{"compound": "monoclinic Sc2In2AlGaN6", "space_group": "Cm, No. 8", "method": "PET-MAD-S 1.6+D3(BJ) (machine-learned potential)", "remark": "doubtful: the cell and its end members may not have kept one structure", "enthalpy of mixing ΔH_mix from the Cm end members ScInAlN3 and ScInGaN3 [meV per atom]": 1.189}